[DFT-PBEsol] Cs2Rb2KF5 in P4_2/m: theoretical density = 4.09 g/cm³